With HSE06 hybrid DFT, we obtain for BaLaPd2P2 (space group C2/m) a DOS within ~0.4 eV of E_F of 0.216 states/eV per atom.
With HSE06 hybrid DFT, we obtain for orthorhombic TaIr2Au (space group Immm) a DOS within ~0.4 eV of E_F of 0.388 states/eV per atom.
Calculations on nine-layer rhombohedral barium ruthenate with WC yield a DOS within ~0.4 eV of E_F of 0.598 states/eV per atom.
Calculations on ZrMg5 (space group P2/m) with HSE06 hybrid DFT yield a DOS within ~0.4 eV of E_F of 0.508 states/eV per atom and a highest Γ-point phonon frequency of the simulation cell of 274.7 cm-1.
With DFT (PBEsol), we obtain for monoclinic InGa4AsN3Sb (space group Cm) a DOS within ~0.4 eV of E_F of 0.117 states/eV per atom and an E_mix (ref. InGa4As4Sb and InGa4N4Sb, both Cm) of 90.91 meV per atom.
Calculations on monoclinic Sr3Ca3CoCu2Al3 (space group Cm) (at 2 GPa) with r2SCAN meta-GGA yield a DOS within ~0.4 eV of E_F of 0.824 states/eV per atom.
With HISS+SOC, we obtain for orthorhombic ordered WSi0.75Ge1.25 (space group Imm2) (at 5 GPa) a DOS within ~0.4 eV of E_F of 0.089 states/eV per atom.
With WC, we obtain for Zr7NbPd2 (space group Amm2) a DOS within ~0.4 eV of E_F of 1.140 states/eV per atom.
Calculations on trigonal ordered Hf0.5Zr0.5O (space group P321) with optB88-vdW yield a DOS within ~0.4 eV of E_F of 0.068 states/eV per atom and an E_mix (ref. ZrO and HfO, both P-62m) of 2.188 meV per atom.
Calculations on orthorhombic Mg3MoW2Rh6 (space group Cmmm) with optB88-vdW yield a DOS within ~0.4 eV of E_F of 0.614 states/eV per atom.
Calculations on NbOsRh2 (space group C2/m) with HSE06 hybrid DFT yield a DOS within ~0.4 eV of E_F of 0.496 states/eV per atom.
With vdW-DF3-opt2, we obtain for orthorhombic Nb4Pd (space group Fmmm) a DOS within ~0.4 eV of E_F of 1.019 states/eV per atom.